Computed values

According to PBEsol, Rh35Ti65 with an amorphous structure (melt-quenched) (remark: a learned potential made the glass) has a shortest Rh–Rh distance of 2.53 Å, a shortest Rh–Ti nearest-neighbor distance of 2.31 Å and a shortest Ti–Ti distance of 2.49 Å.